Simulation summary

monoclinic hafnia (P21/c, no. 14), silicon-niobium pair (Si_{Hf}–Nb_{Hf}), charge -1, spin 1, about C1 symmetry, nucleus: Hf with 7 O at 2.04 to 2.26 Å, 3.57 Å from the atom with the most spin / HSE06 / local spin population from Voronoi analysis: 0.004 electrons / d-projected spin magnetization within the atom's PAW sphere: 0.003 electrons
4H-silicon carbide, oxygen-gallium pair (O_{i}–Ga_{Si}), 4H polytype, charge 0, spin 1/2, on the quasi-cubic site of Si, about Cs symmetry, nucleus: C with 4 Si at 1.86 to 1.90 Å, 2.83 Å from the atom with the most spin, mean of 2 alike / r2SCAN on HSE06 geometries / local spin population from Voronoi analysis: 0.037 electrons